First-principles data

## the gas-phase dissociative ionization e⁻ + TaCl4(OEt) → TaCl4⁺ + OEt + 2 e⁻
PBE0-D3(BJ)//ωB97X-D3(BJ) results
remark: not checked against measurements; a structure keeps a stray imaginary mode
thermochemical onset at 0 K: 11.07 eV

## gas-phase reaction In(CH$_3$)$_3$ + HI → In(CH$_3$)$_2$I + CH$_4$
PBE0-D3(BJ)//ωB97X-D3(BJ) results
ΔH of reaction at 298 K: -188.7 kJ/mol

## OH-terminated 4H-SiC(0001) (one OH per surface Si atom), HfCl4 adsorbed, 0.98 nm² cell
rev-vdW-DF2//r²SCAN+rVV10 results
remark: not checked against measurements; on the hexagonally stacked one of this polytype's two terraces
energy of molecular adsorption, with negative values meaning bound: -0.83 eV

## gaseous SiH2(OH), name: dihydrido(hydroxo)silicon
ωB97X-D3(BJ) results
Si–H interatomic distance (central atom to ligand): 1.486 angstrom
d(Si–O): 1.656 angstrom
bond angle ∠(H–Si–H): 110 degrees
smallest H–Si–O valence angle: 106 degrees
maximum bond angle θ(H-Si-O): 111 degrees

## Si$_{27}$C$_{18}$O$_{45}$H$_{54}$ supercell representing low-k OSG (SiCOH) with 2 terminal methyls per 3 Si, one Cl2 molecule, at one cell's bottleneck, centred 1.84 Å from the nearest atom of the undisturbed glass, closest contact Cl to H 2.53 Å
r²SCAN+rVV10 results
remark: the glass is a bond-switching model; for the intact gas, which may also react with the glass; a lower path may be missing
hop distance over the barrier: 1.3 angstrom
maximum displacement of any glass atom between the initial and final states of the hop: 1.2 angstrom
energy barrier for that single jump from its higher-energy side at coarser settings: 0.01 eV
barrier height of that single hop above the lower of its two minima, at coarser numerical settings: 0.14 eV

## polar Pca2₁ phase of HfO$_2$ with 3.12 cat.% Sn, stress-free, one quasi-random Hf31SnO64 cell
HSE06 results
remark: not checked against measurements
calculated band gap (counting any defect levels): 5.64 eV

## t-ZrO$_2$:Bi (P42/nmc) with 18.8% Bi on the cation sublattice and 4.69% charge-compensating V_O on the O sublattice, stress-free, one quasi-random Zr26Bi6O61 cell
HSE06 results
remark: the same calculation in r2SCAN+rVV10 missed its lab check; the tetragonal cell is distorted, and is tetragonal only on average; the cell is held, and may deform if free
mean static dielectric constant at fixed strain: 45.9
lowest principal clamped static permittivity ε^S: 39.9
median principal value of the static relative permittivity tensor, constant strain: 47.7
largest principal static ε$_r$ at constant strain: 50.2

## bare TiN(100), surface Ti atom (bonded to 6 N; 2.2 Å below the surface's top heavy atom; one of 13 alike)
RPBE ΔSCF on r²SCAN+rVV10 geometries results
remark: its lab check passed, but had no case like this; its calibration, in a metal, may not carry over
binding energy E$_b$ of the titanium 2p3/2 level with respect to the Fermi energy after calibration to one experimental line: 454.60 eV